DFT results

crystal  system  method  remark  A_iso(C-13) at the site of maximum spin density, q = -2 [MHz]
Si vacancy near the interface of SiO2 on 4H-SiC(11-20)  site coordinated to 4 C in the 4H-SiC layer, at a distance of 3.8 Å from interface 2  HSE06 hybrid DFT  one site in one model; this method missed its lab check  69.6